DFT-r2SCAN predicts that a (10-10)-oriented surface of N2OTi6 (No. 162) (film 4.5 angstroms in thickness) has an E_vac − EF of 3.31 eV.
DFT-r2SCAN gives the (11-20) surface of WN2 (P6422) (6.8 Å film) an E_vac − EF of 5.20 eV.
DFT-PBEsol predicts that a (010)-oriented surface of MoNiSi (No. 62) (film 9.0 angstroms in thickness) has an E_vac − EF of 4.75 eV.
DFT-PBEsol gives the (100) surface of CaSc2Zn9 (C2/m) (12.8 Å film) an E_vac − EF of 3.94 eV.
DFT-HSE06 gives a (001)-oriented surface of Ge3Sc (No. 63) (film 3.8 angstroms in thickness) an E_vac − EF of 4.17 eV.
DFT (LDA) predicts that a (001) film of Bi4Pt2Rh (thickness ≈ 12 Å, indices referred to the ordered cell, Sb substituted for the outermost Bi) has an E_vac − EF of 4.84 eV.
DFT-PBEsol gives a (100)-oriented surface of CuNiPtTa (No. 119) (film 7.5 angstroms in thickness) an E_vac − EF of 4.95 eV.
DFT-PBEsol gives a (100)-oriented surface of PtRh2Ru (No. 139) (film 3.8 angstroms in thickness) an E_vac − EF of 5.43 eV.
DFT-r2SCAN predicts that a (101)-oriented surface of CuIr4 (No. 87) (film 6.4 angstroms in thickness) has an E_vac − EF of 4.88 eV.
DFT-r2SCAN predicts that the (101) surface of FeCo2Al3 (P4/mmm) (5.4 Å film) has an E_vac − EF of 4.17 eV.
r²SCAN+rVV10 predicts that a (110)-oriented surface of AlCrMnTi (No. 216) (film 8.4 angstroms in thickness) (remark: doubtful) has an E_vac − EF of 4.48 eV.
DFT-r2SCAN gives a (010) film of Hf2SiZn (≈9-Å-thick layer, indices in the ordered crystal's lattice basis) an E_vac − EF of 4.08 eV.
DFT-r2SCAN predicts that the (11-20) surface of BaLa2Co (R3m) (4.1 Å film) has an E_vac − EF of 2.62 eV.
DFT-PBEsol gives a (001)-oriented surface of Mo3Nb2Ta (No. 51) (film 9.6 angstroms in thickness) an E_vac − EF of 3.96 eV.
DFT-HSE06 predicts that a (110)-oriented surface of Au3Cu2Ge (No. 123) (film 4.4 angstroms in thickness) has an E_vac − EF of 4.66 eV.
DFT-r2SCAN predicts that a (11-20)-oriented surface of FeSbZr (No. 186) (film 10.8 angstroms in thickness) has an E_vac − EF of 3.96 eV.